ilmenite magnesium titanium trioxide | DFT (PBEsol) (remark: the highest polar mode's) | zone-center transverse-optic mode frequency ωTO 699 cm^-1